Simulation summary

compound  space group  system  theory  result
Cr₃Ga  #223  (111)-oriented surface, terminated by half a plane of Cr over Ga  r²SCAN  moment within spheres of topmost atoms (Cr) 3.60 μB
hexagonal MnInO₃  #185  (112̄0)-oriented surface, terminated by Mn₃O₅ over O  r²SCAN+U  moment within spheres of topmost atoms (Mn) 3.19 μB